Calculated properties

formula	space group	theory	remark	result
Sr2Cu6GaAl	R-3m	r2SCAN	-	heat of formation -0.13 eV/atom
Ag2VCl6	P2_1/c	r²SCAN+U+rVV10	-	heat of formation -0.96 eV/atom
C40 TaGe2	-	r2SCAN	-	compression modulus 163 GPa
K2PbF6	P-3m1	r2SCAN	-	theoretical Eg^dir (with SOC) 4.28 eV
Cs5AcO4	C2/m	r²SCAN+rVV10	-	theoretical bandgap 1.47 eV
GaICl	C2/m	HSE06	-	theoretical bandgap 3.07 eV
Sc6GeC2S3	C2/m	r2SCAN	-	average volume per atom 16.7 A^3/atom
Ga2CrS4	P-1	r²SCAN+rVV10	-	band gap pressure coefficient 33.8 meV/GPa; theoretical change in band gap per unit volumetric strain -1.27 eV; theoretical slope of the minimum direct gap vs. ln(V/V0) -0.56 eV; logarithmic volume derivative of the magnetic moment 0.10; bulk modulus 37.6 GPa
VW5Mo4	P4/mmm	r2SCAN	-	G-modulus 134 GPa; Young's modulus 349 GPa; Poisson ratio (ν) 0.30; ρ 14.5 g cm⁻³; bulk modulus 290 GPa; universal anisotropy 0.18
CuZn2Ta2O8	C2/c	r2SCAN	-	cohesive energy with SOC 5.69 eV/atom
Cs4Ag2BiSb	Amm2	r²SCAN+rVV10	-	average volume per atom 41.7 A^3/atom
C12H7FeNO3S3	P21	r²SCAN+rVV10	-	mean N Bader volume 11.7 Å³; mean H Bader volume 6.6 Å³; mean Fe Bader volume 10.2 Å³; mean C Bader volume 10.3 Å³; mean O Bader volume 20.1 Å³; mean S Bader volume 26.6 Å³
TlIn(CO3)2	C2/c	r2SCAN	-	NN C–O separation 1.28 Å; NN In–O separation 2.13 Å; NN Tl–O separation 2.74 Å
PtRh2S4	Fd-3m	r2SCAN	-	N(EF) with SOC 0.48 per eV per atom; cohesive energy with SOC 4.43 eV/atom
Au4Zn3Al	I4/mmm	r2SCAN	metallic, and in good metals electrons carry most of the heat	B/G 6.00; longitudinal speed of sound 3.54 km/s; shear sound velocity 1.31 km/s; Debye velocity 1.48 km/s; ΘD 176 K; lower limit of lattice thermal conductivity 0.55 W/(m K)
COS	R3m	HSE06	-	theoretical bandgap 5.90 eV
cubic perovskite EuPdH3	-	r2SCAN	-	abs. cross section per particle volume (small sphere in water, 400–700 nm) 31 μm²/μm³; abs. cross section per particle volume (small sphere in water, 700–1350 nm) 19 μm²/μm³
Fe4CoRhSi2	P-4m2	r2SCAN	-	average QTAIM charge of Fe 0.21 e; average QTAIM charge of Co -0.30 e; average QTAIM charge of Rh -0.95 e; average QTAIM charge of Si 0.20 e
Hf4NbN5	I4/m	r2SCAN	-	Drude plasma frequency 6.57 eV; Fermi-surface rms average of vF 9.24 ×10⁵ m/s; interconnect figure of merit ρλ 10.8 ×10⁻¹⁶ Ω m²; ωp,min 4.79 eV; Drude plasma energy (maximum over directions) 9.15 eV; ρ0λ along the best axis 5.71 ×10⁻¹⁶ Ω m²
InGa	Pmmn	r2SCAN	-	main component Vzz of the EFG tensor at In -3.58 ×10²¹ V/m²; electric field gradient asymmetry η at the indium nucleus 0.39; unsigned quadrupole coupling constant (QCC) of In 66.9 MHz; frequency of the uppermost In NQR line 11.0 MHz; main component Vzz of the EFG tensor at Ga -2.11 ×10²¹ V/m²; electric field gradient asymmetry η at the gallium nucleus 0.10
Cs6H4S	Cmcm	r²SCAN+rVV10	-	electron effective mass along [001] 0.78 m₀; effective electron mass in the a direction 0.82 m₀; electron m* (∥ b) 2.6 m₀
Rb3Ca2MgCl9	P-3m1	r²SCAN+rVV10	-	hole eff. mass (ab plane) 2.1 m₀; hole effective mass along c 2.2 m₀
CuNiV4O12	C2	r²SCAN+U	-	heat of formation -2.04 eV/atom
Li2Ga	Cmcm	r2SCAN	-	interband contribution to ε2 at 0.5 eV 13; interband contribution to ε2 at 0.75 eV 10; interband contribution to ε2 at 1 eV 8.9; interband contribution to ε2 at 1.25 eV 8.0; interband contribution to ε2 at 1.5 eV 8.5; interband contribution to ε2 at 2 eV 13